crystal & symmetry & case & theory & theoretical band-gap energy [eV] \\
\hline
LaYPdCu & F-43m & (110) surface, 10.0 Å film & r2SCAN+SOC & 0.00 \\
SrAg4 & I4/mmm & (100) surface plane, 6.4 Å film & r2SCAN+SOC & 0.00 \\